DFT results

We ran DFT-r2SCAN on diffusion of the pair of substitutional B and a vacancy on Si sites along the (103)[010] symmetric tilt grain boundary in C11b MoSi2 (remark: not checked against measurements) and found that its segregation energy relative to the same defect in bulk MoSi2 (negative = favourable) is -2.27 eV.